| formula | space group | case | method | remark | energy of substitution [eV] |
|---|---|---|---|---|---|
| AlCaCu | P31m, no. 157 | Zn substitutional on Al (Zn(Al)), 1 out of 9 | PBEsol | - | 0.30 |
| MoTa₇ | C2/m, no. 12 | Hf substitutional on Ta (Hf(Ta)) (next to 8 Ta), 1 out of 28 | rev-vdW-DF2 | doubtful: it includes the strain energy of another functional's geometry | 0.38 |
| Hf₄SSe₃Te₄ | Pm, no. 6 | Lu substitutional on Hf (Lu(Hf)) (site 3 of 4), 1 out of 8 | optB88-vdW | doubtful: it includes the strain energy of another functional's geometry | -0.48 |
| InSb₂Zr | Amm2, no. 38 | Ti substitutional on Zr (Ti(Zr)), 1 out of 6 | PET-MAD-S 1.6 (machine-learned potential) | - | 1.09 |
| Bi₂CuIn₂ | C2/c, no. 15 | Cd substitutional on In (Cd(In)), 1 out of 12 | r2SCAN | - | 0.08 |
| purple plague (AuAl2) | Fm-3m | Sn substituting for Al, 1 in 16 | PBEsol+D3 | - | 0.62 |
| Se₈Sn₂TiZr | P3m1, no. 156 | Pb substitutional on Sn (Pb(Sn)) (site 2 of 2), 1 out of 6 | PET-OMat-S+D3(BJ) (machine-learned potential) | - | 1.10 |
| InK₃P₂ | C2/c, no. 15 | S substitutional on P (S(P)), 1 out of 8 | r2SCAN+D4 | - | -0.74 |
| orpiment (As2S3) | P21/c | Bi substituting for As (site 2 of 2), 1 in 16 | r2SCAN+D3(BJ) | - | -0.31 |
| GeMnO₅Y | P1̄, no. 2 | Sb substitutional on Ge (Sb(Ge)), 1 out of 4 | SOGGA11 | doubtful: it includes the strain energy of another functional's geometry | 1.88 |
| S₅Se₃Zn₈ | Pmm2, no. 25 | Br substitutional on Se (Br(Se)) (site 2 of 2), 1 out of 6 | r2SCAN+D3(BJ) | - | 1.94 |
| InAl3PAs3 | P3m1 | N substituting for P (next to 3 Al and 1 In), 1 in 6 | PBEsol | - | 0.79 |
| V2MoMn | Fm-3m | Zn substituting for Mn, 1 in 8 | HSE06 | - | -1.27 |
| BaPd₆Si₄ | P6̄m2, no. 187 | As substitutional on Si (As(Si)) (8-fold site), 1 out of 12 | PET-OMat-S (machine-learned potential) | - | 0.30 |
| ZrTiSn2S8 | P2/m | P substituting for S (next to 2 Sn and 1 Ti), 1 in 16 | r2SCAN+D3(BJ) | - | 2.34 |
| NbRh | Pmma | Ag substituting for Rh (site 1 of 2), 1 in 12 | LDA | doubtful: it includes the strain energy of another functional's geometry | 1.46 |
| OZr₃ | R3̄c, no. 167 | Se substitutional on O (Se(O)), 1 out of 8 | HSE06 | doubtful: it includes the strain energy of another functional's geometry | 4.62 |
| Al₂AsGa₂Sb₃ | Pm, no. 6 | Te substitutional on As (Te(As)) (next to 1 Al and 3 Ga), 1 out of 4 | WC | doubtful: it includes the strain energy of another functional's geometry | 0.55 |
| L12 Ni₃Pt | Pm3̄m, no. 221 | Na substitutional on Ni (Na(Ni)), 1 out of 24 | SevenNet-l3i5 (machine-learned potential) | - | 1.22 |
| C₅Si₃Ti₂ | Imm2, no. 44 | Ge substitutional on C (Ge(C)) (next to 4 Si), 1 out of 25 | HSE06 | doubtful: it includes the strain energy of another functional's geometry | 2.69 |
| Ba₂O₆SnTi | Amm2, no. 38 | La substitutional on Ba (La(Ba)), 1 out of 6 | AM05 | doubtful: it includes the strain energy of another functional's geometry | -0.26 |
| Ir₃Mo | P6₃/mmc, no. 194 | Sb substitutional on Mo (Sb(Mo)), 1 out of 6 | PET-OMat-S (machine-learned potential) | - | 2.09 |
| B₃RhW₃ | Cmcm, no. 63 | S substitutional on B (S(B)) (next to 2 B), 1 out of 18 | r2SCAN | - | 4.09 |
| La₃O₃Sn | P1̄, no. 2 | As substitutional on O (As(O)) (site 3 of 3), 1 out of 12 | r2SCAN+rVV10 | doubtful: it includes the strain energy of another functional's geometry | 4.47 |
| AlFe₈ | I4/mmm, no. 139 | Co substitutional on Fe (Co(Fe)) (next to 1 Al and 13 Fe), 1 out of 24 | r2SCAN+rVV10 | doubtful: it includes the strain energy of another functional's geometry | -0.34 |
| germanium disulphide | I4̄2d, no. 122 | Au substitutional on Ge (Au(Ge)), 1 out of 10 | N12 | doubtful: it includes the strain energy of another functional's geometry | 3.47 |
| AgNa₂P | Cmcm, no. 63 | K substitutional on Na (K(Na)), 1 out of 16 | r2SCAN+D3(BJ) | - | 0.24 |
| PdS₆Ta₂ | C2/m, no. 12 | Se substitutional on S (Se(S)) (site 2 of 3), 1 out of 18 | PET-OMAD-S (machine-learned potential) | doubtful: it includes the strain energy of another functional's geometry | 0.33 |
| Pt₃RhSi₄Zr₂ | P4̄m2, no. 115 | Hf substitutional on Zr (Hf(Zr)), 1 out of 8 | r2SCAN+SOC | doubtful: it includes the strain energy of another functional's geometry | 0.43 |
| C₄Nb₄Ti | I4/m, no. 87 | Si substitutional on C (Si(C)), 1 out of 16 | WC | doubtful: it includes the strain energy of another functional's geometry | 3.17 |
| Cd₂Te₃Zn | P1, no. 1 | As substitutional on Te (As(Te)) (site 6 of 6), 1 out of 12 | r2SCAN+SOC | doubtful: it includes the strain energy of another functional's geometry | 1.33 |
| MgPbSe2 | C2/m | P substituting for Se (next to 3 Mg and 3 Pb), 1 in 16 | r2SCAN | - | 2.08 |